First-principles data

r²SCAN+U predicts that a (110)-oriented surface of Ba<sub>2</sub>TaMoO<sub>6</sub> (barium tantalum molybdenum oxide) (space group No. 225) (outermost layer 2 O, subsurface Ba<sub>2</sub>TaMoO<sub>2</sub>) has a filled surface states above valence top of 0.35 eV, an empty surface states below conduction bottom of 0.65 eV and a tensile surface stress averaged over directions of -1.2 N/m.
DD-RSH-CAM gives niobium incorporated on the tin sublattice in 1T-SnSe<sub>2</sub> (space group No. 164) a transition level above valence band (+1/0) of 0.69 eV and a transition level below conduction band (+1/0) of 0.76 eV.
r²SCAN predicts that a (111)-oriented surface of intermetallic TiNb<sub>4</sub> (space group No. 69) (outermost layer Nb, subsurface Nb and Ti) has a tensile surface stress averaged over directions of 1.4 N/m.
r²SCAN with HSE06 band edges predicts that a vacant oxygen site in K4 Na2 O15 Si6 (space group No. 15) (site 8f at 0.14 0.11 0.62) (remark: further charges may be stable) has a zero phonon line (electron capture at charge +1) of 3.29 eV, a relaxation energy (electron capture at charge +1) of 1.61 eV, a mean phonon energy (electron capture at charge +1) of 69 meV, a lower bound on the Huang Rhys factor (electron capture at charge +1) of 23.2, a classical barrier to nonradiative capture (electron capture at charge +1) of 0.44 eV and an emission peak if radiative (electron capture at charge +1) of 1.68 eV.